- bare anatase TiO2(101), surface Ti atom (bonded to 5 O, and to N of the adsorbate; 0.7 Å below the adsorbate-free surface's top heavy atom) beside intact adsorbed pyridine, coverage 0.86 per nm²: PBEsol ΔSCF on r²SCAN+rVV10 geometries (remark: less sure for a transition metal in a compound) Ti 2p3/2 binding energy shift relative to the substrate peak -0.01 eV